| formula | space group | theory | density [g/cm³] | energy above competing phases [meV/atom] | cohesive energy [eV/atom] | states at Fermi level [per eV per atom] |
|---|---|---|---|---|---|---|
| TaZr7Hf4N12 | C2/m, no. 12 | DFT (r2SCAN) | 10.01 | 73 | 7.29 | 0.34 |